- Hg2Be3Se3Te2 [Cm], -1% uniaxial strain along [010]: GGA-PBEsol m_h* (harmonic average over directions) 0.342 m0, E_strained − E_unstrained 0.525 meV atom⁻¹, longitudinal stress in uniaxial tension (+) or compression (−) -0.713 GPa
- K2TlNbO4 [I-42m]: GGA-PBEsol m_h* (harmonic average over directions) 2.060 m0
- Y2CuAgO4 [P-6m2]: EV93 (remark: doubtful) m_h* (harmonic average over directions) 4.285 m0
- InGaMgO4 [R3m], -1.6% biaxial strain in the (0001) plane: r²SCAN (remark: doubtful) m_h* (harmonic average over directions) 2.649 m0
- CH4N2S [P21/c], at 4 GPa: LDA m_h* (harmonic average over directions) 1.834 m0
- SnTiO3 [Amm2], on the lattice of GeTiO3: MS2 m_h* (harmonic average over directions) 0.413 m0
- Mg2GeO4 [Fd-3m], at 2.5 GPa: GGA-PBEsol (remark: doubtful) m_h* (harmonic average over directions) 0.899 m0
- K2CeAg2S4 [C2/m], -1.5% uniaxial strain along [001]: r²SCAN (remark: doubtful) m_h* (harmonic average over directions) 1.124 m0
- SrHgGeSe4 [Ama2], at 1 GPa: r²SCAN m_h* (harmonic average over directions) 0.591 m0
- C4H12Cl2CoN20 [P4nc], at 8 GPa: GGA-PBEsol (remark: doubtful) m_h* (harmonic average over directions) 0.974 m0
- Pb2CdZnO2S2 [P3m1]: LDA+U (remark: doubtful) m_h* (harmonic average over directions) 1.070 m0
- SrBaHf2O6 [P4/mmm]: rev-vdW-DF2 (remark: doubtful) m_h* (harmonic average over directions) 1.251 m0
- BeZnTe2 [Pm]: r²SCAN m_h* (harmonic average over directions) 0.339 m0
- RbCaClBr2 [Cmcm]: TASK m_h* (harmonic average over directions) 1.578 m0
- SrGaAlSe4 [P4/nbm]: GGA-PBEsol m_h* (harmonic average over directions) 0.686 m0
- C2H6Hg [P21/c], +2.25% shear strain between [001] and [010]: vdW-DF2 (remark: doubtful) m_h* (harmonic average over directions) 2.105 m0